Simulation summary

Within r2SCAN+rVV10, an F atom (in F5Mo; bonded to Mo, and to Sn of the surface) of reacted MoF6 (split into F5Mo (on O and Sn) and F (on Sn)) on pristine rutile SnO₂(110) (coverage = 0.78/nm2) (remark: other products may be lower) is found to have a bond length F-Mo of 2.05 Å, a bond length F-Sn (to the surface) of 2.12 Å and a height above the adsorbate-free surface's top heavy atom of 0.6 Å.